DFT results

| compound | symmetry | case | functional | result |
|---|---|---|---|---|
| ferroelectric orthorhombic ZrO$_2$ | - | (001) plane strained biaxially by +1%, remaining dimensions unchanged | PET-OMAD-S (machine-learned potential) | E$_{strained}$ − E$_{unstrained}$ 3.476 meV atom⁻¹; half-trace of the in-plane stress tensor (compression negative) 4.824 GPa |
| WMoSe4 | C2/m | -3% uniaxial strain along [010] | GFN1-xTB (tight binding) | E$_{strained}$ − E$_{unstrained}$ 8.855 meV atom⁻¹; uniaxial stress (+ tensile, − compressive) -5.109 GPa |
| Sn2SiGeO8 | Immm | -2.25% biaxial strain in the (001) plane | PET-MAD-S 1.6 (machine-learned potential) | E$_{strained}$ − E$_{unstrained}$ 25.03 meV atom⁻¹; half-trace of the in-plane stress tensor (compression negative) -18.21 GPa |
| ZnCd$_2$Hg$_3$S$_3$Te$_3$ | Cm | (001) plane strained biaxially by -1% | Stillinger-Weber (force field) | E$_{strained}$ − E$_{unstrained}$ 1.907 meV atom⁻¹; half-trace of the in-plane stress tensor (compression negative) -1.084 GPa |
| K4ZnP2 | R-3m | +0.5% biaxial strain in the (0001) plane | DFT-PBE | E$_{strained}$ − E$_{unstrained}$ -0.011 meV atom⁻¹; half-trace of the in-plane stress tensor (compression negative) 0.192 GPa |
| Cd4SSeTe2 | P3m1, no. 156 | biaxial ε∥ = -1.5%, (0001) plane | DFT-PBE | E$_{strained}$ − E$_{unstrained}$ 3.460 meV atom⁻¹; half-trace of the in-plane stress tensor (compression negative) -1.105 GPa |
| ScGe$_2$SbTe$_5$ | P3m1 | (0001) plane strained biaxially by +1% | rev-vdW-DF2 | E$_{strained}$ − E$_{unstrained}$ 1.475 meV atom⁻¹; half-trace of the in-plane stress tensor (compression negative) 0.818 GPa |
| HgCdSe2 | P3m1 | +3% shear strain between [1-100] and [0001] | DFT-PBEsol | E$_{strained}$ − E$_{unstrained}$ 0.934 meV atom⁻¹; shear stress σ$_s$ 0.349 GPa |
| TaTeSe | - | atomically thin sheet, uniaxial ΔL/L$_0$ = +0.8% along the in-plane direction orthogonal to a shortest lattice vector | PET-MAD-S 1.6 (machine-learned potential) | E$_{strained}$ − E$_{unstrained}$ 0.416 meV atom⁻¹; 2D uniaxial stress σ (positive in tension) 0.460 N/m |
| OsGe | P213 | +0.8% biaxial strain in the (111) plane | DFT-PBE | E$_{strained}$ − E$_{unstrained}$ 2.331 meV atom⁻¹; half-trace of the in-plane stress tensor (compression negative) 3.031 GPa |
| perovskite LaInO$_3$ | - | under uniaxial strain of +1.5% in the [010] direction, other dimensions fixed | MACE-MPA-0 (machine-learned potential) | E$_{strained}$ − E$_{unstrained}$ 1.839 meV atom⁻¹; uniaxial stress (+ tensile, − compressive) 2.647 GPa |
| Mg$_2$InVO$_6$ | Cc | (001) plane strained biaxially by +1% | DFT-PBE | E$_{strained}$ − E$_{unstrained}$ 0.997 meV atom⁻¹; half-trace of the in-plane stress tensor (compression negative) 1.451 GPa |
| PtVSi | P6$_3$/mmc | (0001) plane strained biaxially by +1.5% | CHGNet 0.3.0 (machine-learned potential) | E$_{strained}$ − E$_{unstrained}$ 1.893 meV atom⁻¹; half-trace of the in-plane stress tensor (compression negative) 1.683 GPa |
| Ca$_2$WN$_2$ | C2/m | (100) plane strained biaxially by +1.5% | SevenNet-0 (machine-learned potential) | E$_{strained}$ − E$_{unstrained}$ 2.807 meV atom⁻¹; half-trace of the in-plane stress tensor (compression negative) 1.694 GPa |
| InAlN2 | P3m1 | -1% uniaxial strain along [0001] | PET-OMat-S (machine-learned potential) | E$_{strained}$ − E$_{unstrained}$ 1.121 meV atom⁻¹; uniaxial stress (+ tensile, − compressive) -2.728 GPa |
| Ba$_3$Ti$_2$SnO$_9$ | Cmmm | ε_[100] = -1.2%, uniaxial | r2SCAN+D3(BJ)-ATM | E$_{strained}$ − E$_{unstrained}$ 1.739 meV atom⁻¹; uniaxial stress (+ tensile, − compressive) -3.557 GPa |
| FeNiB$_2$ | Amm2 | ε_[010] = +2%, uniaxial | MACE-MPA-0 (machine-learned potential) | E$_{strained}$ − E$_{unstrained}$ 2.036 meV atom⁻¹; uniaxial stress (+ tensile, − compressive) 4.085 GPa |
| Sn3GeO8 | C2/m | +3% biaxial strain in the (001) plane, other dimensions held | PET-OMat-S (machine-learned potential) | E$_{strained}$ − E$_{unstrained}$ 26.34 meV atom⁻¹; half-trace of the in-plane stress tensor (compression negative) 11.04 GPa |
| SrPbTi$_2$O$_6$ | P4/mmm | (001) plane strained biaxially by +2%, remaining dimensions unchanged | r2SCAN+rVV10 | E$_{strained}$ − E$_{unstrained}$ 12.56 meV atom⁻¹; half-trace of the in-plane stress tensor (compression negative) 8.395 GPa |
| Fe$_2$PtNi$_5$ | Pmm2 | ε_[001] = +2%, uniaxial | EAM (force field) | E$_{strained}$ − E$_{unstrained}$ 1.195 meV atom⁻¹; uniaxial stress (+ tensile, − compressive) 1.791 GPa |
| Mg$_3$PAs | Pmm2 | (010) plane strained biaxially by -1.5% | SevenNet-l3i5 (machine-learned potential) | E$_{strained}$ − E$_{unstrained}$ 3.748 meV atom⁻¹; half-trace of the in-plane stress tensor (compression negative) -1.748 GPa |
| SrCaPbTiO$_6$ | I-4 | (001) plane strained biaxially by -0.75% | DFT-PBEsol | E$_{strained}$ − E$_{unstrained}$ 1.145 meV atom⁻¹; half-trace of the in-plane stress tensor (compression negative) -1.937 GPa |
| Ga$_4$PAs$_2$Sb | Amm2 | ε_[010] = +1%, uniaxial | DFT-PBE | E$_{strained}$ − E$_{unstrained}$ 0.678 meV atom⁻¹; uniaxial stress (+ tensile, − compressive) 0.965 GPa |
| PbGe$_2$Se$_3$ | P-3m1 | (0001) plane strained biaxially by +1.6% | DFT (LDA) | E$_{strained}$ − E$_{unstrained}$ 3.807 meV atom⁻¹; half-trace of the in-plane stress tensor (compression negative) 1.636 GPa |
| CoNi$_3$ | I4/mmm | ε_[001] = +2%, uniaxial | EAM (force field) | E$_{strained}$ − E$_{unstrained}$ 1.802 meV atom⁻¹; uniaxial stress (+ tensile, − compressive) 2.631 GPa |
| W2MoO9 | Cmmm | +0.8% biaxial strain in the (001) plane | PET-OMAD-S (machine-learned potential) | E$_{strained}$ − E$_{unstrained}$ 2.590 meV atom⁻¹; half-trace of the in-plane stress tensor (compression negative) 3.422 GPa |
| Ca3PbF8 | Cmmm | +3% biaxial strain in the (001) plane | DFT-PBEsol | E$_{strained}$ − E$_{unstrained}$ 10.03 meV atom⁻¹; half-trace of the in-plane stress tensor (compression negative) 3.585 GPa |
| TiMn$_2$ Laves phase | - | (0001) plane strained biaxially by -2% | PET-OMat-S (machine-learned potential) | E$_{strained}$ − E$_{unstrained}$ 9.772 meV atom⁻¹; half-trace of the in-plane stress tensor (compression negative) -6.399 GPa |
| VMoN$_2$ | P-6m2 | (0001) plane strained biaxially by +2% | MACE-MPA-0 (machine-learned potential) | E$_{strained}$ − E$_{unstrained}$ 12.48 meV atom⁻¹; half-trace of the in-plane stress tensor (compression negative) 10.01 GPa |
| SnGeTe$_2$ | Cm | [001]–[010] shear strain: +2.4% | PW91 | E$_{strained}$ − E$_{unstrained}$ 1.683 meV atom⁻¹; shear stress σ$_s$ 0.735 GPa |
| 4H-SnS2 | P63mc | -0.8% biaxial strain in the (0001) plane | PBE+D3 | E$_{strained}$ − E$_{unstrained}$ 1.350 meV atom⁻¹; half-trace of the in-plane stress tensor (compression negative) -1.175 GPa |
| Al$_4$N$_3$F$_3$ | C2 | (001) plane strained biaxially by +1% | PET-OMAD-S+D3(BJ) (machine-learned potential) | E$_{strained}$ − E$_{unstrained}$ 2.064 meV atom⁻¹; half-trace of the in-plane stress tensor (compression negative) 3.398 GPa |